Simulation summary

Compound; System; Theory; Remark; Thermodynamic charge-state transition energy (+2/0) measured from the valence band top of amorphous In3GaZn2O8 [eV]
oxygen vacancy near the a-HfO2/a-In3GaZn2O8 interface; distance to interface 1 = 4.0 Å, in a-In3GaZn2O8, nearest neighbors 3 × In, 1 × Zn; TASK; "one site in one model; the glass itself may hold the carrier; the defect moves or rebonds away from this site; not converged with the cell's size; a lower structure may be missing; the same calculation in HSE06 missed its lab check"; 1.74